Computed values

r2SCAN+D3(BJ) gives an O atom occupying a N lattice site (next to 4 Hf and 2 Zr) in tetragonal HfZr3TiN5 (space group I4mm, No. 107) (1-in-25 replacement) a N(E) within ~0.4 eV of EF of 0.358 states/eV per atom.
DFT (PBEsol) gives a neutral vacant Cu site (4-fold site) in rhombohedral Ti3Cu3S8 (space group R-3m, No. 166) (supercell of 28 atoms) a N(E) within ~0.4 eV of EF of 0.382 states/eV per atom.